Computed values

Nb11WB12 [Pm], interstitial O
functional: DFT-r2SCAN
remark: sensitive to the k-mesh
binding energy of one added O atom: -0.23 eV

Ba2SrFe2TiO8 [P4/mmm], O self-interstitial (O_i)
functional: r2SCAN+U
remark: may include the filling of a band
binding energy of one added O atom: 0.27 eV